## the product complex of the gas-phase reaction CH3CH2OH + Si(O)(OSiH3)3 → CH3CHOH + Si(OH)(OSiH3)3, doublet; second reactant: a molecular model of a non-bridging oxygen, which is an Si-O radical; surface modeled: silica
ωB97X-D3(BJ) results
C–H separation for the bond that undergoes scission in the reaction: 2.17 angstrom
Mayer bond order of the reaction's scissile C–H bond: 0.12
separation of the oxygen and hydrogen atoms between which the reaction forms a bond: 0.97 angstrom
Mayer bond order (MBO) of the O–H bond created during the reaction: 0.88

## gaseous cyclo[CH2CH2CH2CH2CH2]
PBE0-D3(BJ) results
C–H distance: 1.09 angstrom
shortest C-C interatomic distance: 1.520 angstrom
longest carbon-carbon bond length: 1.54 angstrom

## gas-phase reaction Hf(CH3)2Cp2 + Si(O)(OSiH3)3 → Hf(CH2)(CH3)Cp2 + Si(OH)(OSiH3)3, second reactant: a molecular model of a non-bridging oxygen, which is an Si-O radical; surface modeled: silica
ωB97X-D3(BJ) results
d(C-H) for the reacting bond of reactant 1: 1.10 angstrom
Mayer bond order of the first reactant's reacting carbon–hydrogen bond: 0.93
net charge on the Hf atom in reactant 1 by Hirshfeld partitioning: 0.53 e
Hirshfeld partial charge on C at the reaction center of the first reactant: -0.32 e

## gaseous C2H6
PBE0-D3(BJ) results
C–H distance: 1.09 angstrom
C-C distance: 1.52 Å

## prereactive complex in the gas-phase abstraction reaction of H atoms with Zn(CH₃)₂ forming Zn(CH₂)(CH₃) and H₂, total electron spin 1/2
ωB97X-D3(BJ) results
C–H separation for the bond that undergoes scission in the reaction: 1.09 angstrom
Mayer bond order of the reaction's scissile C–H bond: 0.97
hydrogen–hydrogen distance for the bond formed by the reaction: 3.09 angstrom
Mayer bond index for the H-H bond formed by the reaction: 0.00

## gaseous CHClBr⁻, singlet, anion of: bromochloromethyl radical
ωB97X-D3(BJ) results
d(C–H): 1.102 angstrom
d(C–Cl): 1.868 angstrom
d(C–Br): 2.061 angstrom
angle subtended at C by Br and Cl: 105 degrees
angle subtended at C by Br and H: 96 degrees
angle subtended at C by Cl and H: 99 degrees

## gas-phase abstraction Co(acac)2 + H → Co(CH3C(O)CHC(CH2)O)(acac) + H2, acac: acetylacetonate
ωB97X-D3(BJ) results
d(C-H) for the reacting bond of reactant 1: 1.10 angstrom
Mayer bond order of the first reactant's reacting carbon–hydrogen bond: 0.95
net charge on the Co atom in reactant 1 by Hirshfeld partitioning: 0.43 e
Hirshfeld partial charge on C at the reaction center of the first reactant: -0.12 e

## the reactant complex of the gas-phase abstraction Ru(CH2CHCHCH2)(PhEt) + CH3 → Ru(cyclo[C(CHCH3)CHCHCHCHCH])(CH2CHCHCH2) + CH4, doublet; PhEt: ethylbenzene
ωB97X-D3(BJ) results
C–H separation for the bond that undergoes scission in the reaction: 1.10 angstrom
Mayer bond order of the reaction's scissile C–H bond: 0.94
separation of the carbon and hydrogen atoms between which the reaction forms a bond: 2.90 angstrom
Mayer bond order (MBO) of the C–H bond created during the reaction: 0.02

## gaseous CH2Br2, name: dibromomethane
ωB97X-D3(BJ) results
center-to-ligand C-H separation: 1.084 angstrom
center-to-ligand C-Br separation: 1.918 angstrom
θ(Br–C–Br): 113 degrees
angle subtended at C by Br and H: 108 degrees
θ(H–C–H): 112 degrees

## the reactant complex of the gas-phase abstraction Ru(EtCp)(dmpd) + CH3 → Ru(CH3C(CH2)CHC(CH2)CH2)(EtCp) + CH4, doublet; dmpd: 2,4-dimethylpentadienyl
ωB97X-D3(BJ) results
C–H separation for the bond that undergoes scission in the reaction: 1.10 angstrom
Mayer bond order of the reaction's scissile C–H bond: 0.94
separation of the carbon and hydrogen atoms between which the reaction forms a bond: 3.03 angstrom
Mayer bond order (MBO) of the C–H bond created during the reaction: 0.00

## gas-phase abstraction TS for SiCl(CH₃)₃ + H → SiCl(CH₂)(CH₃)₂ + H₂, along the doublet reaction coordinate
ωB97X-D3(BJ) results
C-H distance (breaking bond): 1.38 angstrom
Mayer bond order of the breaking C–H bond: 0.44
interatomic distance of the nascent H-H bond: 0.94 angstrom
H-H Mayer bond order (forming bond): 0.52

## the transition state of the gas-phase abstraction Rh(EtCp)(chd) + H → Rh(cyclo[C(CH2CH2)CHCHCHCH])(chd) + H2, doublet path; chd: 1,3-cyclohexadiene
ωB97X-D3(BJ) results
C-H distance (breaking bond): 1.39 angstrom
Mayer bond order of the breaking C–H bond: 0.44
interatomic distance of the nascent H-H bond: 0.93 angstrom
H-H Mayer bond order (forming bond): 0.55